Computed values

When CoAl<sub>7</sub> (Fm-3m, No. 225) (on the lattice of CoPd7) is calculated with DFT-HSE06 (remark: doubtful), the DOS spin polarization near E<sub>F</sub> is -26.50 %.
When titanium (P6/mmm, No. 191) (-0.75% uniaxial strain along [0001]) is calculated with MEAM (force field) (remark: without LO-TO splitting), the maximum zone-center phonon frequency (no LO-TO splitting) is 253 cm^-1.
We ran DFT-PBEsol on LaScRhSi<sub>2</sub> (I-4m2, No. 119) and found that its minimum optical phonon frequency ω<sub>min</sub> at the Γ point (imaginary modes negative) is 125.3 cm^-1, its phonon-induced electrical resistivity parallel to the basal plane at 300 K is 52.63 μΩ·cm, its phonon-limited resistivity along the c axis at 300 K is 86.03 μΩ·cm, its λ is 0.428 and its electron mean free path at 300 K is 4.346 nm.
We ran DFT-HSE06 on CaZrHf2O7 (C2) (-1% biaxial strain in the (001) plane) (remark: without LO-TO splitting) and found that its maximum zone-center phonon frequency (no LO-TO splitting) is 864 cm^-1.